Calculated properties

CaMg5Cu2(0 1 0) [Immm], 8.2 Å thick film by r2SCAN+rVV10 -> surface energy 0.90 J m⁻²
Zn5S4Se [I-4m2], (100) surface, 5.7 Å film by PBEsol+D3(BJ) (remark: doubtful: it includes the strain energy of another functional's geometry) -> surface energy 0.88 J m⁻²
Ir2Rh(0 0 1) [Immm], 16.2 Å thick film by LDA (remark: doubtful: it includes the strain energy of another functional's geometry) -> surface energy 4.01 J m⁻²
Li2SrGeS4(1 0 0) [I-42m], 9.8 Å thick film by PBEsol -> surface energy 0.48 J m⁻²
ZrNiGe [P4/nmm], (100) surface, 13.3 Å film by vdW-DF3-opt2 (remark: doubtful: it includes the strain energy of another functional's geometry) -> surface energy 2.31 J m⁻²
Rb2AgVSe4 [Fddd], (100) surface, 7.4 Å film by r2SCAN+rVV10 (remark: doubtful: it includes the strain energy of another functional's geometry) -> surface energy 0.78 J m⁻²
RhSn4(0 0 1) [I41/acd], 5.8 Å thick film by vdW-DF3-opt2 (remark: doubtful: it includes the strain energy of another functional's geometry) -> surface energy 0.63 J m⁻²
Co4Ni3(0001) [P63/m], 7.9 Å thick film by MEAM (force field) -> surface energy 1.70 J m⁻²
NiCu2Al(1 0 0) [I-4m2], 5.4 Å thick film by LDA -> surface energy 2.44 J m⁻²
HfGe2BiO8(1 0 0) [I-4m2], 3.4 Å thick film by mBEEF (remark: doubtful: it includes the strain energy of another functional's geometry) -> surface energy 0.74 J m⁻²
Cs3Rb2I5 [C2/m], (100) surface, 7.6 Å film by HISS (remark: doubtful: it includes the strain energy of another functional's geometry) -> surface energy 0.22 J m⁻²
InAl2P3(0 1 0) [Cc], 11.9 Å thick film by MACE-MPA-0+D3(BJ) (machine-learned potential) -> surface energy 0.97 J m⁻²
MoPt3Cu2(1 0 1) [P4/mmm], 5.3 Å thick film by PBEsol -> surface energy 2.19 J m⁻²
InAlAsSb(11-20) [P3m1], 10.8 Å thick film by LDA (remark: doubtful: it includes the strain energy of another functional's geometry) -> surface energy 0.52 J m⁻²
Ca2CrNbO6(0 1 0) [P21/c], 5.5 Å thick film by PET-OMat-S (machine-learned potential) (remark: not the ground state) -> surface energy 1.08 J m⁻²
Mg2Pt3Al [Cmmm], (010) surface, 12.3 Å film by PBEsol -> surface energy 1.79 J m⁻²
Ni2Al5(0 0 1) [C2/c], 6.6 Å thick film by HSE06 (remark: doubtful: it includes the strain energy of another functional's geometry) -> surface energy 1.59 J m⁻²
CdTe(1 0 0) [Pbca], 7.8 Å thick film by r2SCAN+rVV10 -> surface energy 0.18 J m⁻²
MgHfNiZn(1 1 0) [F-43m], 11.1 Å thick film by PET-OMat-S (machine-learned potential) -> surface energy 1.37 J m⁻²
orthorhombic TlO4Cl [Pnma], (001) surface, 11.2 Å film by r2SCAN -> surface energy 0.11 J m⁻²
Ir3Ni(1 0 0) [I4/mmm], 5.6 Å thick film by optPBE-vdW (remark: doubtful: it includes the strain energy of another functional's geometry) -> surface energy 2.78 J m⁻²
RbTlI2(10-10) [R-3m], 8.7 Å thick film by PBEsol -> surface energy 0.19 J m⁻²
Ag2Cr2SiS6 [C2/m], (010) surface, 10.2 Å film by WC (remark: not the ground state; doubtful: it includes the strain energy of another functional's geometry) -> surface energy 0.78 J m⁻²
BaSrPd2P2(11-20) [P-3m1], 6.2 Å thick film by r2SCAN -> surface energy 0.99 J m⁻²